PdIn [Pm-3m], Fe substituting for Pd, 25% Fe by LDA -> mean density of states in a window of roughly ±0.4 eV centred on EF 0.343 states/eV per atom, spin polarization ratio near the Fermi energy 7.03 %, total magnetization of the cell 1.806 μB, maximum local spin moment 1.925 μB